Simulation summary

Within GGA-PBEsol, Cu2 Nb1 (No. 139) is found to have a K_0 of 175 GPa. Ba1 Eu4 Mg1 (No. 123) was studied in PET-OMat-S (machine-learned potential), where its K_0 equals 11 GPa. Within MACE-MPA-0 (machine-learned potential), Ni2GaGe (P63/mmc) is found to have a K_0 of 129 GPa. Within rev-vdW-DF2, Ba2 Br2 Ca1 Cl1 Sb1 (No. 123) is found to have a K_0 of 26 GPa.